Computed values

When cubic Dy-Ni-Zn compound Dy4NiZn (F-43m) is calculated with r²SCAN, the K0 is 60 GPa.
We ran r²SCAN on GeSiON2 (Cm) and found that its K0 is 118 GPa.